We ran r2SCAN+rVV10 on a vacuum-separated ZrO2 (001) slab containing 6 cation planes and constructed from the tetragonal structure (space group P42/nmc) (Miller indices refer to a 3.6 × 3.6 × 5.2 Å cell, 2 O per 26 Å² cell on each surface replaced by 2 F each) (remark: not checked against measurements; it may have no barrier to the lower form; only metastable) and found that its average net cation charge from Bader analysis in cation layer 1, counted from the termination with the higher vacuum level is 2.72 e, its average net cation charge from Bader analysis in cation layer 2, counted from the termination with the higher vacuum level is 2.70 e, its average net cation charge from Bader analysis in cation layer 3, counted from the termination with the higher vacuum level is 2.69 e, its average net cation charge from Bader analysis in cation layer 4, counted from the termination with the higher vacuum level is 2.70 e, its average net cation charge from Bader analysis in cation layer 5, counted from the termination with the higher vacuum level is 2.70 e and its average net cation charge from Bader analysis in cation layer 6, counted from the termination with the higher vacuum level is 2.73 e.

When a freestanding (100)-oriented Hf0.5Zr0.5O2 thin film 6 cation layers thick, cut from the ferroelectric orthorhombic Pca2_1 phase (clean 2×1 slab, polar axis along c, alternating Hf/Zr layers) is calculated with r2SCAN+rVV10 (remark: not checked against measurements), the cation Bader charge averaged over cation layer 1 (layer 1 at the positive polar face) is 2.59 e, the cation Bader charge averaged over cation layer 2 (layer 1 at the positive polar face) is 2.66 e, the cation Bader charge averaged over cation layer 3 (layer 1 at the positive polar face) is 2.67 e, the cation Bader charge averaged over cation layer 4 (layer 1 at the positive polar face) is 2.67 e, the cation Bader charge averaged over cation layer 5 (layer 1 at the positive polar face) is 2.66 e and the cation Bader charge averaged over cation layer 6 (layer 1 at the positive polar face) is 2.58 e.

We ran r2SCAN+rVV10 on a free-standing rutile (P42/mnm) TiO2(001) slab with 10 cation layers (lattice relaxed parallel to the surface, original as-cut areas, both faces bare) (remark: not checked against measurements) and found that its mean cation q_Bader (cation layer 1 from the surface, two-face average) is 2.22 e, its mean cation q_Bader (cation layer 2 from the surface, two-face average) is 2.32 e, its mean cation q_Bader (cation layer 3 from the surface, two-face average) is 2.33 e, its mean cation q_Bader (cation layer 4 from the surface, two-face average) is 2.34 e and its mean cation q_Bader (cation layer 5 from the surface, two-face average) is 2.34 e.

We ran r2SCAN+rVV10 on an isolated slab of 6 cation layers cut parallel to the (001) plane of β-Ga2O3 (space group C2/m) (indexed using lattice parameters 12.2, 3.0 and 5.8 Å, 2×1 simulation cell, 1 H2O per 37 Å² added to each of the two surfaces) (remark: not checked against measurements) and found that its mean cation q_Bader (cation layer 1 from the surface, two-face average) is 1.93 e, its mean cation q_Bader (cation layer 2 from the surface, two-face average) is 1.95 e and its mean cation q_Bader (cation layer 3 from the surface, two-face average) is 1.95 e.